DFT-r2SCAN run on CaSn2As2 (space group R-3m) finished: formation energy per atom = -0.6 eV per atom
DFT-r2SCAN run on Gd3CuO6 (space group P-1) finished: formation energy per atom = -3.0 eV per atom
DFT-r2SCAN run on Ba2AgIn3 (space group Cm) finished: formation energy per atom = -0.5 eV per atom
r2SCAN+rVV10 run on Tl8RuP7O16F16 (space group Amm2) finished: formation energy per atom = -2.2 eV per atom
r2SCAN+rVV10 run on Y7Cu3Te12 (space group P1) finished: formation energy per atom = -1.3 eV per atom
r2SCAN+rVV10 run on Cs2PtSn3 (space group P-62m) finished: formation energy per atom = -0.4 eV per atom
r2SCAN+rVV10 run on Cs4Ni2Te5S (space group C2) finished: formation energy per atom = -0.8 eV per atom
r2SCANh run on Mg8Cd15Zn8PdO32 (space group C2/m) finished: formation energy per atom = -1.7 eV per atom
r2SCAN+rVV10 run on Sc4AsSe3 (space group I4/mmm) finished: formation energy per atom = -1.8 eV per atom
r2SCAN+rVV10 run on SrTh5Sb3 (space group I4/mmm) finished: formation energy per atom = -0.8 eV per atom
DFT-r2SCAN run on Na3VO4 (space group Pnma) finished: formation energy per atom = -2.3 eV per atom [measured: Na3VO4 (phase not stated): formation enthalpy -420.2 kcal/mol (298 K)]
DFT-r2SCAN run on Li5TaO5 (space group C2/m) finished: formation energy per atom = -2.5 eV per atom